We ran r2SCAN+rVV10 on ZrTiS6 [#6] and found that its vibrational Helmholtz free energy at 50 K is 45 meV atom⁻¹, its vibrational Helmholtz free energy at 100 K is 43 meV atom⁻¹, its vibrational Helmholtz free energy at 200 K is 30 meV atom⁻¹, its vibrational Helmholtz free energy at 298 K is 8 meV atom⁻¹, its vibrational Helmholtz free energy at 600 K is -100 meV atom⁻¹ and its vibrational Helmholtz free energy at 1000 K is -302 meV atom⁻¹.

When K2PdF4 (potassium tetrafluoropalladate(II)) [#12] is calculated with r²SCAN, the vibrational Helmholtz free energy at 50 K is 41 meV atom⁻¹, the vibrational Helmholtz free energy at 100 K is 37 meV atom⁻¹, the vibrational Helmholtz free energy at 200 K is 20 meV atom⁻¹, the vibrational Helmholtz free energy at 298 K is -7 meV atom⁻¹, the vibrational Helmholtz free energy at 600 K is -130 meV atom⁻¹ and the vibrational Helmholtz free energy at 1000 K is -351 meV atom⁻¹.

When NiIn2Se4 [#1] is calculated with r2SCAN+rVV10, the vibrational Helmholtz free energy at 50 K is 25 meV atom⁻¹, the vibrational Helmholtz free energy at 100 K is 19 meV atom⁻¹, the vibrational Helmholtz free energy at 200 K is -5 meV atom⁻¹, the vibrational Helmholtz free energy at 298 K is -40 meV atom⁻¹, the vibrational Helmholtz free energy at 600 K is -192 meV atom⁻¹ and the vibrational Helmholtz free energy at 1000 K is -453 meV atom⁻¹.

When Sr2Mg(BO3)2 [#12] is calculated with r²SCAN, the vibrational Helmholtz free energy at 50 K is 89 meV atom⁻¹, the vibrational Helmholtz free energy at 100 K is 88 meV atom⁻¹, the vibrational Helmholtz free energy at 200 K is 79 meV atom⁻¹, the vibrational Helmholtz free energy at 298 K is 65 meV atom⁻¹, the vibrational Helmholtz free energy at 600 K is -13 meV atom⁻¹ and the vibrational Helmholtz free energy at 1000 K is -167 meV atom⁻¹.

When Co5AlO8 [#166] is calculated with r2SCAN+U, the vibrational Helmholtz free energy at 50 K is 82 meV atom⁻¹, the vibrational Helmholtz free energy at 100 K is 81 meV atom⁻¹, the vibrational Helmholtz free energy at 200 K is 76 meV atom⁻¹, the vibrational Helmholtz free energy at 298 K is 66 meV atom⁻¹, the vibrational Helmholtz free energy at 600 K is 0.0 meV atom⁻¹ and the vibrational Helmholtz free energy at 1000 K is -141 meV atom⁻¹.

We ran r²SCAN on KNaS2O7 [P-1] and found that its vibrational Helmholtz free energy at 50 K is 87 meV atom⁻¹, its vibrational Helmholtz free energy at 100 K is 85 meV atom⁻¹, its vibrational Helmholtz free energy at 200 K is 73 meV atom⁻¹, its vibrational Helmholtz free energy at 298 K is 54 meV atom⁻¹, its vibrational Helmholtz free energy at 600 K is -35 meV atom⁻¹ and its vibrational Helmholtz free energy at 1000 K is -205 meV atom⁻¹.

We ran r2SCAN+rVV10 on TeO2 (tellurium dioxide) [#15] and found that its vibrational Helmholtz free energy at 50 K is 64 meV atom⁻¹, its vibrational Helmholtz free energy at 100 K is 62 meV atom⁻¹, its vibrational Helmholtz free energy at 200 K is 50 meV atom⁻¹, its vibrational Helmholtz free energy at 298 K is 30 meV atom⁻¹, its vibrational Helmholtz free energy at 600 K is -66 meV atom⁻¹ and its vibrational Helmholtz free energy at 1000 K is -248 meV atom⁻¹.

We ran r2SCAN+rVV10 on SrCaAuAs [#216] and found that its vibrational Helmholtz free energy at 50 K is 18 meV atom⁻¹, its vibrational Helmholtz free energy at 100 K is 11 meV atom⁻¹, its vibrational Helmholtz free energy at 200 K is -19 meV atom⁻¹, its vibrational Helmholtz free energy at 298 K is -60 meV atom⁻¹, its vibrational Helmholtz free energy at 600 K is -232 meV atom⁻¹ and its vibrational Helmholtz free energy at 1000 K is -519 meV atom⁻¹.

We ran r2SCAN+U on MnFe(PO4)2 [Pmn21] and found that its vibrational Helmholtz free energy at 50 K is 92 meV atom⁻¹, its vibrational Helmholtz free energy at 100 K is 91 meV atom⁻¹, its vibrational Helmholtz free energy at 200 K is 84 meV atom⁻¹, its vibrational Helmholtz free energy at 298 K is 71 meV atom⁻¹, its vibrational Helmholtz free energy at 600 K is 1 meV atom⁻¹ and its vibrational Helmholtz free energy at 1000 K is -143 meV atom⁻¹.

We ran r²SCAN on CaZn2Ti2O7 [#44] and found that its vibrational Helmholtz free energy at 50 K is 66 meV atom⁻¹, its vibrational Helmholtz free energy at 100 K is 64 meV atom⁻¹, its vibrational Helmholtz free energy at 200 K is 55 meV atom⁻¹, its vibrational Helmholtz free energy at 298 K is 39 meV atom⁻¹, its vibrational Helmholtz free energy at 600 K is -48 meV atom⁻¹ and its vibrational Helmholtz free energy at 1000 K is -218 meV atom⁻¹.

When tetragonal CaFeAsF is calculated with r²SCAN, the vibrational Helmholtz free energy at 50 K is 37 meV atom⁻¹, the vibrational Helmholtz free energy at 100 K is 35 meV atom⁻¹, the vibrational Helmholtz free energy at 200 K is 20 meV atom⁻¹, the vibrational Helmholtz free energy at 298 K is -5 meV atom⁻¹, the vibrational Helmholtz free energy at 600 K is -124 meV atom⁻¹ and the vibrational Helmholtz free energy at 1000 K is -340 meV atom⁻¹.

We ran r²SCAN on KLi3B4O8 [#148] and found that its vibrational Helmholtz free energy at 50 K is 108 meV atom⁻¹, its vibrational Helmholtz free energy at 100 K is 107 meV atom⁻¹, its vibrational Helmholtz free energy at 200 K is 102 meV atom⁻¹, its vibrational Helmholtz free energy at 298 K is 91 meV atom⁻¹, its vibrational Helmholtz free energy at 600 K is 31 meV atom⁻¹ and its vibrational Helmholtz free energy at 1000 K is -98 meV atom⁻¹.

When CoAsS (cobalt sulfarsenide) [#31] is calculated with r²SCAN, the vibrational Helmholtz free energy at 50 K is 49 meV atom⁻¹, the vibrational Helmholtz free energy at 100 K is 48 meV atom⁻¹, the vibrational Helmholtz free energy at 200 K is 39 meV atom⁻¹, the vibrational Helmholtz free energy at 298 K is 20 meV atom⁻¹, the vibrational Helmholtz free energy at 600 K is -76 meV atom⁻¹ and the vibrational Helmholtz free energy at 1000 K is -262 meV atom⁻¹.

When La2FeGaO6 [#14] is calculated with r2SCAN+U, the vibrational Helmholtz free energy at 50 K is 57 meV atom⁻¹, the vibrational Helmholtz free energy at 100 K is 56 meV atom⁻¹, the vibrational Helmholtz free energy at 200 K is 45 meV atom⁻¹, the vibrational Helmholtz free energy at 298 K is 27 meV atom⁻¹, the vibrational Helmholtz free energy at 600 K is -68 meV atom⁻¹ and the vibrational Helmholtz free energy at 1000 K is -250 meV atom⁻¹.

We ran r²SCAN on NaCuMnSe2 [P3m1] and found that its vibrational Helmholtz free energy at 50 K is 24 meV atom⁻¹, its vibrational Helmholtz free energy at 100 K is 19 meV atom⁻¹, its vibrational Helmholtz free energy at 200 K is -5 meV atom⁻¹, its vibrational Helmholtz free energy at 298 K is -41 meV atom⁻¹, its vibrational Helmholtz free energy at 600 K is -193 meV atom⁻¹ and its vibrational Helmholtz free energy at 1000 K is -454 meV atom⁻¹.

When Na2LiGaAs2 [Cmce] is calculated with r²SCAN, the vibrational Helmholtz free energy at 50 K is 33 meV atom⁻¹, the vibrational Helmholtz free energy at 100 K is 29 meV atom⁻¹, the vibrational Helmholtz free energy at 200 K is 10 meV atom⁻¹, the vibrational Helmholtz free energy at 298 K is -19 meV atom⁻¹, the vibrational Helmholtz free energy at 600 K is -150 meV atom⁻¹ and the vibrational Helmholtz free energy at 1000 K is -384 meV atom⁻¹.

We ran r²SCAN on KZn4AsP2 [R-3m] and found that its vibrational Helmholtz free energy at 50 K is 29 meV atom⁻¹, its vibrational Helmholtz free energy at 100 K is 24 meV atom⁻¹, its vibrational Helmholtz free energy at 200 K is 2 meV atom⁻¹, its vibrational Helmholtz free energy at 298 K is -30 meV atom⁻¹, its vibrational Helmholtz free energy at 600 K is -173 meV atom⁻¹ and its vibrational Helmholtz free energy at 1000 K is -422 meV atom⁻¹.

When Rb5LiNiSi2O8 [C2/c] is calculated with r2SCAN+U, the vibrational Helmholtz free energy at 50 K is 63 meV atom⁻¹, the vibrational Helmholtz free energy at 100 K is 59 meV atom⁻¹, the vibrational Helmholtz free energy at 200 K is 44 meV atom⁻¹, the vibrational Helmholtz free energy at 298 K is 20 meV atom⁻¹, the vibrational Helmholtz free energy at 600 K is -88 meV atom⁻¹ and the vibrational Helmholtz free energy at 1000 K is -287 meV atom⁻¹.

We ran r²SCAN on WRu3 [#187] and found that its vibrational Helmholtz free energy at 50 K is 31 meV atom⁻¹, its vibrational Helmholtz free energy at 100 K is 28 meV atom⁻¹, its vibrational Helmholtz free energy at 200 K is 11 meV atom⁻¹, its vibrational Helmholtz free energy at 298 K is -18 meV atom⁻¹, its vibrational Helmholtz free energy at 600 K is -147 meV atom⁻¹ and its vibrational Helmholtz free energy at 1000 K is -379 meV atom⁻¹.

When Na4HgP2 [#166] is calculated with r2SCAN+rVV10, the vibrational Helmholtz free energy at 50 K is 28 meV atom⁻¹, the vibrational Helmholtz free energy at 100 K is 24 meV atom⁻¹, the vibrational Helmholtz free energy at 200 K is 2 meV atom⁻¹, the vibrational Helmholtz free energy at 298 K is -31 meV atom⁻¹, the vibrational Helmholtz free energy at 600 K is -174 meV atom⁻¹ and the vibrational Helmholtz free energy at 1000 K is -423 meV atom⁻¹.

We ran r²SCAN on CuMgRhO4 [#74] and found that its vibrational Helmholtz free energy at 50 K is 70 meV atom⁻¹, its vibrational Helmholtz free energy at 100 K is 69 meV atom⁻¹, its vibrational Helmholtz free energy at 200 K is 63 meV atom⁻¹, its vibrational Helmholtz free energy at 298 K is 49 meV atom⁻¹, its vibrational Helmholtz free energy at 600 K is -27 meV atom⁻¹ and its vibrational Helmholtz free energy at 1000 K is -184 meV atom⁻¹.

We ran r2SCAN+rVV10 on Cs3Re3S4I4 [#225] and found that its vibrational Helmholtz free energy at 50 K is 27 meV atom⁻¹, its vibrational Helmholtz free energy at 100 K is 20 meV atom⁻¹, its vibrational Helmholtz free energy at 200 K is -8 meV atom⁻¹, its vibrational Helmholtz free energy at 298 K is -46 meV atom⁻¹, its vibrational Helmholtz free energy at 600 K is -205 meV atom⁻¹ and its vibrational Helmholtz free energy at 1000 K is -475 meV atom⁻¹.

We ran r2SCAN+rVV10 on FrBr2 [#139] and found that its vibrational Helmholtz free energy at 50 K is 9 meV atom⁻¹, its vibrational Helmholtz free energy at 100 K is -3 meV atom⁻¹, its vibrational Helmholtz free energy at 200 K is -45 meV atom⁻¹, its vibrational Helmholtz free energy at 298 K is -99 meV atom⁻¹, its vibrational Helmholtz free energy at 600 K is -308 meV atom⁻¹ and its vibrational Helmholtz free energy at 1000 K is -645 meV atom⁻¹.

When K3Tb(PO4)2 [#11] is calculated with r²SCAN, the vibrational Helmholtz free energy at 50 K is 75 meV atom⁻¹, the vibrational Helmholtz free energy at 100 K is 73 meV atom⁻¹, the vibrational Helmholtz free energy at 200 K is 62 meV atom⁻¹, the vibrational Helmholtz free energy at 298 K is 43 meV atom⁻¹, the vibrational Helmholtz free energy at 600 K is -48 meV atom⁻¹ and the vibrational Helmholtz free energy at 1000 K is -222 meV atom⁻¹.